Computed values

At the DFT (r2SCAN) level, Mn2Al9C5N [P3m1, no. 156] shows a total magnetic moment per atom of 0.00 μB per atom. According to r²SCAN+U, with PBEsol+U's ε∞, FeTi4Ge2TaO16 [C2/m, no. 12] has a highest zone-centre vibrational frequency including the LO shift of 846 cm⁻¹ and a birefringence in the static limit of 3.22. At the MPB, on r²SCAN+rVV10 with the gap of HSE06 level, CuSi2N3 [Cmc21] shows a lower wavelength bound of a waveguide's anomalous-dispersion regime of 558 nm. At the DFT (r2SCAN) level, the (103) face of Hg2Ga4GeSiP8 [P-42m, no. 111] shows a surface energy σ of 0.81 J m-2. According to a photodiode's simulation (drift-diffusion, with HSE06's gap and AMSET on r²SCAN's bands), MgSnP2 [I-42d] (wavelength: 470, thickness: 500, diameter: 20, bias: 1.2, gap: HSE06, bands: semilocal) has a QE at 470 nm of 95 % and a photocurrent density at saturation of 9535.7 A/cm². According to DFT (r2SCAN), the (10-11) face of Y3InN2 [P63/mmc, no. 194] has a surface energy σ of 1.25 J m-2. At the DFT (r2SCAN) level, YB3C3 [Pmma, no. 51] shows a total magnetic moment per atom of 0.00 μB per atom. According to G0W0@r²SCAN, ZnPdO3 [R3c] (start: r²SCAN, carriers: electrons) has an electron effective mass m* from single-shot GW along the axis of smallest mass of 0.98 m₀, a me* (G0W0, heaviest direction) of 2.10 m₀, an assured electron density-of-states effective mass (G0W0) of 2.96 m₀, a G₀W₀ conduction-band complexity factor of 3.9 and an assured G₀W₀ conduction-band complexity factor of 3.9. At the DFT (r2SCAN) level, Sc2ZrN3 [I4/mmm, no. 139] shows a bulk elastic modulus of 232 GPa. At the DFT (PBEsol) level, Li5SnGe [R3m, no. 160] shows a total magnetic moment per atom of 0.00 μB per atom. According to rev-vdW-DF2, BaCa2Bi3 [Pmmm, no. 47] has a total magnetic moment per atom of 0.00 μB per atom. At the DFT (r2SCAN) level, CaSiN2 [Pna21, no. 33] shows an E_form of -1.43 eV atom⁻¹. According to strained cells' stresses (r²SCAN), Sr2HgSn [Fm-3m] (temperature: 600, bands: hse06, carriers: electrons, doping: 19) has a P-wave modulus (AMSET input) of 67 GPa. According to r²SCANh, ilmenite-type LiNbO3 has a calculated electronic band gap of 5.33 eV. Experiment gives LiNbO3 (trigonal, R3c) a band gap of 4.2 eV (single crystal). At the DFT (r2SCAN) level, Ge3SiO8 [P3221, no. 154] shows a V/N of 13.3 Å³ per atom. At the r²SCAN+rVV10 level, ScTi2Co2Sb3 [Pmn21, no. 31] shows a V/N of 18.8 Å³ per atom. At the G0W0@HSE06 level, In2Se3 [Cm, no. 8] (start: HSE06) shows a min. Eg^dir (G0W0, HSE06 start) of 1.72 eV and an excess of the smallest direct quasiparticle bandgap over the fundamental one in one-shot GW from HSE06 of 0.22 eV. Experiment gives In2Se3 (phase not stated) a smallest direct gap of 1.42 eV (direct). At the hybrid DFT (HSE06) level, Na3Au2InO4 [I222, no. 23] shows a calculated smallest direct gap of 2.27 eV. At the hybrid DFT (HSE06) level, zinc-blende ScN shows a total magnetic moment per atom of 0.00 μB per atom. According to DFT (r2SCAN), the (010) surface of MnGeO4 [Cmmm] has an ionisation energy of 7.41 eV. According to hybrid DFT (HSE06), Li3LaAt6 [C2/m] has a calculated smallest direct gap of 3.59 eV. At the DFT (r2SCAN) level, the (111) face of HfPtZn2 [Fm-3m, no. 225] (remark: perhaps lowered by a distortion) shows a surface energy σ of 1.37 J m-2. According to r²SCAN, harmonic, Li7Sr3Mg3O3F13 [P4/nmm, no. 129] has a softest optical mode frequency at the Γ point (r2SCAN, negative for an unstable mode) of 30 cm⁻¹, a highest Γ-point phonon frequency without LO-TO splitting (r2SCAN) of 669 cm⁻¹, a lowest phonon frequency at cell-doubling wave vectors from r2SCAN (negative values denote imaginary modes) of 15 cm⁻¹, a largest imaginary phonon frequency (r2SCAN, given as negative, 0 if none) of 0 cm⁻¹, an ω_max (r2SCAN) of 737 cm⁻¹ and an average phonon frequency (r2SCAN) of 304 cm⁻¹. According to r²SCAN+rVV10, ScGe2SbSe5 [P3m1, no. 156] has a ρ of 5.46 g/cm^3, a ΔE vs. competing phases of 61 meV per atom and an atomisation energy per atom of 3.86 eV atom⁻¹. According to DFT (r2SCAN), Mg2ScO3 [P-3m1, no. 164] has a calculated electronic band gap of 0.00 eV. According to Boltzmann transport at a constant relaxation time (r²SCAN's bands fitted to HSE06's, with spin-orbit coupling), NaLiTlSb [P4/nmm] (temperature: 300, bands: hse06, doping: 19) has a thermopower at 300 K for 10¹⁹ cm⁻³ hole doping within the constant scattering time approximation of 389 uV/K, a conductivity effective mass m*c for 10¹⁹ cm⁻³ p-type doping at 300 K of 0.20 m₀, a p-type complexity factor Nv*K* at 300 K and p = 10¹⁹ cm⁻³ of 32.3, a p-type PF_max (300 K, τ = 10 fs) of 72.9 μW/(cm K²), a p-type PF_max (best axis, 300 K, τ = 10 fs) of 79.9 μW/(cm K²) and a ratio of the maximum p-type power factor along the best axis to the worst-axis power factor at the same carrier concentration and 300 K of 1.3. According to HSE06+D3, CuAlTe2 [I-42d, no. 122] has an E_form of -0.41 eV atom⁻¹. According to r²SCAN+U, SrCu3Sn4O12 [Im-3, no. 204] has a total magnetic moment per atom of 0.15 μB per atom. According to hybrid DFT (HSE06), PbS [P4/ncc] has a calculated smallest direct gap of 1.82 eV. Experiment gives PbS (rocksalt, Fm-3m) a smallest direct gap of 0.41 eV (300 K). At the DFT (r2SCAN) level, W2TeSe3 [P3m1, no. 156] shows an electronic part of the relative permittivity at the r²SCAN level of 12.59. According to vdW-DF3-opt2, BaAlSi [P-6m2, no. 187] has a total magnetic moment per atom of 0.00 μB per atom. At the r²SCAN+U, from the elastic constants level, CrWO4 [Cmmm] shows a longitudinal sound velocity vl (polycrystalline average) of 7.27 km/s, a S-wave velocity VS of the polycrystalline aggregate of 4.00 km/s and an elastic Debye temperature of 590 K.